{"formula": "monoclinic ZrTaCoNi₃", "sg": "Cm", "case": "Cm-ordered, unlike-pair fraction 33%", "xc": "GGA-PBEsol", "enthalpy of formation [eV per atom]": -0.32}
{"formula": "FeCoB2", "sg": "Amm2", "xc": "LDA", "remark": "doubtful: it includes the strain energy of another functional's geometry", "enthalpy of formation [eV per atom]": -0.42}
{"formula": "monoclinic Ti₅Se₃S", "sg": "Cm", "xc": "optB88-vdW", "remark": "doubtful: it includes the strain energy of another functional's geometry", "enthalpy of formation [eV per atom]": -1.17}
{"formula": "monoclinic C₂P₄O₄Se₃", "sg": "C2/c", "xc": "r2SCAN+D4", "enthalpy of formation [eV per atom]": -0.62}
{"formula": "YAu2Al2", "sg": "I4/mmm", "xc": "r²SCAN", "enthalpy of formation [eV per atom]": -0.78}
{"formula": "tetragonal CaFePtSi₂", "sg": "I4̄m2", "xc": "GGA-PBEsol", "enthalpy of formation [eV per atom]": -0.78}
{"formula": "tetragonal TlAlPo₂", "sg": "I4/mcm", "xc": "LDA", "enthalpy of formation [eV per atom]": -0.25}
{"formula": "monoclinic ZnTi₂Te₄", "sg": "C2/m", "xc": "HSE", "enthalpy of formation [eV per atom]": -0.65}
{"formula": "Co3Au3Ag2", "sg": "Pm", "xc": "GGA-PBEsol", "enthalpy of formation [eV per atom]": 0.31}
{"formula": "trigonal NbMo₂SiC₄", "sg": "P3m1", "case": "P3m1-ordered, unlike-pair fraction 30%", "xc": "HSE", "remark": "doubtful: it includes the strain energy of another functional's geometry", "enthalpy of formation [eV per atom]": 0.31}
{"formula": "Zr4TiC4", "sg": "I4/m", "xc": "r2SCAN+SOC", "remark": "doubtful: it includes the strain energy of another functional's geometry", "enthalpy of formation [eV per atom]": -0.95}
{"formula": "trigonal Cd₃BeSeTe₃", "sg": "P3m1", "xc": "GGA-PBEsol", "enthalpy of formation [eV per atom]": -0.35}
{"formula": "Ta2VW3", "sg": "P4/mmm", "xc": "mBEEF", "remark": "doubtful: it includes the strain energy of another functional's geometry", "enthalpy of formation [eV per atom]": -0.08}
{"formula": "tetragonal K₂InGaTe₄", "sg": "I4̄", "case": "I4̄-ordered, unlike-pair fraction 33%", "xc": "GGA-PBEsol", "enthalpy of formation [eV per atom]": -0.62}
{"formula": "Ge3Si6C", "sg": "R3m", "xc": "mBEEF", "remark": "doubtful: it includes the strain energy of another functional's geometry", "enthalpy of formation [eV per atom]": 0.23}
{"formula": "CeFe2In3", "sg": "P6/mmm", "xc": "GGA-PBEsol", "remark": "doubtful", "enthalpy of formation [eV per atom]": 0.08}
{"formula": "cubic Mn₃Pt", "sg": "Pm3̄m", "xc": "r²SCAN", "remark": "not the ground state; doubtful", "enthalpy of formation [eV per atom]": -0.33}
{"formula": "V2MoAl", "sg": "P42/mmc", "xc": "LDA", "enthalpy of formation [eV per atom]": -0.17}
{"formula": "triclinic CdGePSb", "sg": "P1", "case": "P1-ordered, unlike-pair fraction 58%", "xc": "MACE-MPA-0+D3(BJ) (machine-learned potential)", "enthalpy of formation [eV per atom]": 0.04}
{"formula": "tetragonal Ba₂PH", "sg": "P4/nmm", "xc": "LDA", "remark": "doubtful: it includes the strain energy of another functional's geometry", "enthalpy of formation [eV per atom]": -0.86}
{"formula": "tetragonal SnTe₂", "sg": "I4/mcm", "xc": "r²SCAN", "enthalpy of formation [eV per atom]": -0.08}
{"formula": "orthorhombic Lu₃NbO₇", "sg": "Cmcm", "xc": "r²SCAN", "enthalpy of formation [eV per atom]": -3.56}
{"formula": "orthorhombic Nb₂WRe₅", "sg": "Imm2", "xc": "SCAN+rVV10", "remark": "doubtful: it includes the strain energy of another functional's geometry", "enthalpy of formation [eV per atom]": -0.05}
{"formula": "RuCu11", "sg": "C2/m", "xc": "GGA-PBEsol", "enthalpy of formation [eV per atom]": 0.09}
{"formula": "monoclinic Bi₆GeTe₃Se₂", "sg": "C2/m", "xc": "HSE", "enthalpy of formation [eV per atom]": -0.03}
{"formula": "Zr2CrAu", "sg": "P4/mmm", "xc": "MACE-MPA-0 (machine-learned potential)", "enthalpy of formation [eV per atom]": -0.18}
{"formula": "tetragonal Ti₂Ir₂Co₂ZnGa", "sg": "P4̄m2", "xc": "PET-OMat-S (machine-learned potential)", "enthalpy of formation [eV per atom]": -0.60}
{"formula": "trigonal In₂Sn₂O₅", "sg": "P3̄m1", "xc": "r2SCAN+rVV10", "enthalpy of formation [eV per atom]": -1.30}
{"formula": "orthorhombic VMnCoNi", "sg": "Pmmm", "xc": "GGA-PBEsol", "remark": "doubtful", "enthalpy of formation [eV per atom]": -0.19}
{"formula": "cubic Rb₂TlAuH₆", "sg": "Fm3̄m", "xc": "HSE", "remark": "doubtful: it includes the strain energy of another functional's geometry", "enthalpy of formation [eV per atom]": 0.03}
{"formula": "triclinic C₃₈H₅₂N₂Te₂", "sg": "P1̄", "xc": "r2SCAN+D3(BJ)", "enthalpy of formation [eV per atom]": -0.11}
{"formula": "cubic TiPtNiMg", "sg": "F4̄3m", "xc": "GGA-PBEsol", "enthalpy of formation [eV per atom]": -0.59}